{"compound": "InGaZnO4 with an amorphous structure", "system": "O atom (bonded to 1 In, 2 Ga and 1 Zn; 3.07 Å from the defect) at interstitial H (charge -1; as H on metal; nearest metals Zn at 1.7 Å, In at 1.8 Å, Ga at 2.9 Å, Zn at 3.0 Å and In at 3.2 Å)", "method": "LAK on r2SCAN geometries", "remark": "such values missed their lab check; a learned potential made the glass; usually not the lowest form at this charge; includes a lasting rearrangement of the glass", "¹⁷O quadrupolar coupling constant C_Q [MHz]": -2.35}